We ran RPA@r2SCAN on CaBiSbTiO₆ (space group R3, #146) (remark: doubtful: the cell and its end members may not have kept one structure) and found that its energy of mixing from CaBi2TiO6 and CaSb2TiO6 in the R3 structure is 32.66 meV/atom.